Calculated properties

* RuNiSi4 (space group P4/mmm), Mn-on-Ru substitution, 1 out of 4: LDA D(E) averaged from about 0.4 eV below to about 0.4 eV above EF 0.436 states/eV per atom, spin polarisation near the Fermi level -6.93 %, net μ_spin per cell 0.759 μ_B, maximum site-projected spin moment 0.655 μ_B
* C15 ZrV2 (space group Fd-3m), Hf-on-Zr substitution, 1 out of 8: vdW-DF-C09 D(E) averaged from about 0.4 eV below to about 0.4 eV above EF 1.926 states/eV per atom
* Sr3ZrTiRuO9 (space group P3m1), La-on-Sr substitution (site 2 of 3), 16.7% La doping: PBEsol (remark: doubtful: the cell's symmetry or starting geometry may have kept it from a lower structure) average distance from the dopant site to its 12 nearest neighbors 2.785 Å
* BiSb3Te6 (space group Cm), sheet, 1 monolayer: PET-OMAD-S+D3(BJ) (machine-learned potential) cleavage energy 0.77 J/m2
* SiSn (100) (space group Pmm2), 6.3 Å slab, dangling bonds saturated with H: PET-OMat-S (machine-learned potential) surface energy referenced to the bulk and molecular H2 0.163 J/m2
* La3YAl4O12 (space group Im-3m): SevenNet-0+D3(BJ) (machine-learned potential) maximum zone-centre phonon frequency ω_max of the modelled cell 759.2 cm⁻¹
* LaMg2Al3 (space group P6/mmm), Zn-on-Mg substitution, 1 out of 12: PBEsol a-axis lattice constant 5.683 Å, unit-cell parameter c 4.560 Å, average distance from the dopant site to its 6 nearest neighbors 2.742 Å, relative change in volume per atom -1.115 %
* SrHfP2 (space group R-3m), Y substituting for Sr, 1 in 7: PBEsol a-axis lattice constant 3.847 Å, unit-cell parameter c 20.08 Å, average distance from the dopant site to its 6 nearest neighbors 2.863 Å, relative change in volume per atom -1.892 %
* Ga3PAs2 (space group Imm2), (010) surface, 17.8 Å film: SCAN E_vac − E_CBM 4.04 eV
* In4Te5S (space group Cm), neutral H interstitial, 30-atom cell, from the pure elements: r2SCAN (remark: doubtful) energy of formation 0.53 eV
* TiMoN (space group Imma): SevenNet-l3i5 (machine-learned potential) cell volume per atom 12.1 Å^3/atom
* InGaS2 (space group Pmn21), neutral Ga vacancy, cell size N_atoms = 32: PBEsol mean outward displacement of first-shell atoms from the defect site -0.185 Å, maximum change in position of a host atom 0.821 Å